YPt₂B₂ (C2/c); r²SCAN; C46: -1.7 GPa
SmRu2CP (Cmcm); r²SCAN; C44: 64.0 GPa; C55: 99.8 GPa; C66: 84.9 GPa
VMoRu (P4/nmm); r²SCAN; C11: 446 GPa; C12: 153 GPa; C13: 174 GPa; C33: 399 GPa; C44: 96.1 GPa; C66: 111 GPa
La₂Ni₄GaP₃ (P4̄m2); r²SCAN; C11: 223 GPa; C12: 75.0 GPa; C13: 105 GPa; C33: 203 GPa; C44: 95.6 GPa; C66: 57.6 GPa
Ca₂YScTe₄ (P2/m); r²SCAN+rVV10; C46: 18.5 GPa
Sc7SiS5 (Cmcm); r²SCAN; C44: 48.2 GPa; C55: 56.4 GPa; C66: 84.7 GPa
C₄H₄N₂S₂ (P2₁/c); r²SCAN+rVV10; C11: 14.6 GPa; C12: 9.1 GPa; C13: 16.1 GPa; C22: 24.4 GPa; C23: 7.5 GPa; C33: 30.1 GPa
Mg3Pd2Au3 (Pmmm); r²SCAN; C44: 59.2 GPa; C55: 60.7 GPa; C66: 45.3 GPa
Zr₃Al₄C₆ (R3̄m); r²SCAN; C11: 400 GPa; C12: 123 GPa; C13: 85.8 GPa; C33: 402 GPa; C44: 139 GPa; C14: -5.5 GPa
Ba₂Ta₁₅O₃₂ (R3̄); r²SCAN; C11: 268 GPa; C12: 84.1 GPa; C13: 102 GPa; C33: 208 GPa; C44: 78.6 GPa; C14: 0.3 GPa
ZrTiGa (P4/nmm); r²SCAN; C11: 167 GPa; C12: 118 GPa; C13: 59.3 GPa; C33: 264 GPa; C44: 73.0 GPa; C66: 121 GPa
MgAl2Te2Se2 (C2); r²SCAN+rVV10; C11: 73.2 GPa; C12: 31.2 GPa; C13: 14.3 GPa; C22: 48.0 GPa; C23: 29.9 GPa; C33: 56.5 GPa
YMgGa₄ (Immm); r²SCAN; C44: 49.4 GPa; C55: 42.9 GPa; C66: 65.8 GPa
C₁₄H₂₈CuN₂O₁₂S₂ (P1̄); r²SCAN+rVV10; C24: -2.3 GPa; C25: -1.0 GPa; C26: 2.4 GPa; C34: -8.1 GPa; C35: 1.8 GPa; C36: 0.2 GPa
Sr3Pt2Ge4 (C2/m); r²SCAN; C11: 94.5 GPa; C12: 48.2 GPa; C13: 48.7 GPa; C22: 122 GPa; C23: 54.9 GPa; C33: 109 GPa
CuGaSiSe₄ (I4̄); r²SCAN; C16: -0.4 GPa
W₂NiP₃ (C2/m); r²SCAN; C44: 111 GPa; C55: 106 GPa; C66: 157 GPa; C15: 39.9 GPa; C25: 0.1 GPa; C35: -26.9 GPa
Cs₇Fe₄S₈ (Cc); r²SCAN+rVV10; C46: -1.1 GPa
Mg₂CdZnS₄ (I4̄2m); r²SCAN; C11: 82.6 GPa; C12: 56.1 GPa; C13: 55.3 GPa; C33: 78.4 GPa; C44: 33.1 GPa; C66: 33.5 GPa
yaroshevskite (Cu₉V₄O₁₈Cl₂); r²SCAN; C24: -11.8 GPa; C25: -1.0 GPa; C26: -23.9 GPa; C34: -4.6 GPa; C35: 4.4 GPa; C36: -15.5 GPa
SrAu₂SnSe₄ (I222); r²SCAN+rVV10; C44: 3.9 GPa; C55: 16.3 GPa; C66: 7.6 GPa
V₃AsTe₃ (P6₃/m); r²SCAN; C11: 82.2 GPa; C12: 18.2 GPa; C13: 20.6 GPa; C33: 108 GPa; C44: 44.8 GPa
NaBC₆H₃F₅ (P2₁); r²SCAN+rVV10; C46: 1.1 GPa
Y3MgIr3Zn2 (Amm2); r²SCAN; C44: 40.3 GPa; C55: 52.3 GPa; C66: 54.1 GPa